formula  symmetry  theory  remark  E_form [eV per atom]
In₄GaAs₅ (indium gallium arsenide)  Imm2, #44  SG4  -  -0.16
Sn₃GeSi  R3m, #160  DFT-LDA  doubtful: it includes the strain energy of another functional's geometry  0.09
MgNiP (magnesium nickel phosphide)  P6̄m2, #187  RPA@r2SCAN  -  -0.55
Lu₂BiPO₈  C2, #5  SevenNet-0 (machine-learned potential)  -  -2.48